| Crystal | Case | Method | Remark | Mean d_Si-O to the surface prior to the kick [Å] | pre-kick mean Si-O bond length in the group [Å] | pre-kick mean O-H bond length in the group [Å] | sum of Bader charges over the group's atoms prior to recoil [e] | Initial Bader charge of the Si recoil atom [e] | Average net atomic charge (Bader) per O atom bonded to it before the recoil is applied [e] |
|---|---|---|---|---|---|---|---|---|---|
| rearranged form of amorphous SiO2 with OH, then modified (added HF: 0.7 per nm²) | recoil ejection of Si(OH)2 from the surface, kick along the outward normal to the group Si(OH)2 as a whole, which has 2 Si-O bonds to the surface and whose Si lies 2.52 Å below the highest atom, 1.45 nm² cell at 0 K | DFT (r2SCAN) | a learned potential made the glass | 1.63 | 1.62 | 0.96 | 1.64 | 3.22 | -1.62 |